Task: estimate the r²SCAN result for cation-codoped polar orthorhombic Hf0.5Zr0.5O2 containing Ca (3.12% of cation sites) and Ta (6.25% of cation sites) (stress-free, one quasi-random Zr15Hf14Ta2CaO64 cell, uniform polarization reversal with the polar and spacer layers swapping roles) (remark: not checked against measurements; another path to the same state is lower).
Answer: switching barrier 65.4 meV per formula unit